{"compound": "Ti₄Pt₄SnSi₃", "space_group": "I4̄2m", "method": "r2SCAN50", "theoretical band gap [eV]": 3.49}
{"compound": "polar orthorhombic hafnium dioxide", "space_group": "Pca2₁", "system": "+3.6% [100]/[010] shear strain", "method": "PBEsol", "lowest optical phonon at the zone centre (negative if imaginary) [cm⁻¹]": 116.5, "mean electronic relative permittivity": 5.133, "long-wavelength refractive index (mean over directions)": 2.266, "measured": "unstrained HfO2 (phase not stated): electronic permittivity = 4 (refractive index squared), refractive index = 2.08 (at 480 nm)"}
{"compound": "Nb₂Mn₃Sn", "space_group": "R3̄m", "method": "HISS", "density of states within about 0.2 eV of the Fermi level [states/eV per atom]": 0.400, "spin polarisation near the Fermi level [%]": -4.94, "largest spin moment on one atom [μB]": 4.256}
{"compound": "Rh₂Al₂Sn", "space_group": "P3̄m1", "method": "PBEsol", "volume [Å³/atom]": 16.6}